Calculated properties

crystal, space group, system, functional, remark, result
delafossite CuFeO2, R-3m, "gap: HSE06, wavelength: 589, thickness: 100", r2SCAN+U, -, computed Kane energy of the transition across the least direct gap 0.30 eV
Ga4In2O9, C2/m, -, r2SCAN+rVV10, -, change of the mean refractive index with pressure -2.19 10⁻³ per GPa; largest stress-optic coefficient 5.19 per TPa; largest acousto-optic figure of merit for longitudinal sound 1.57 10⁻¹⁵ s³/kg; largest Brillouin figure n⁷p²/ρv 32.5 10⁻⁹ m² s/kg
Er2Si4CN6, P21/c, -, DD-RSH-CAM, 4f levels left out, computed band gap 5.08 eV
Ni9Y2Gd, R-3m, (01-12)-oriented surface, r2SCAN, -, work function 3.69 eV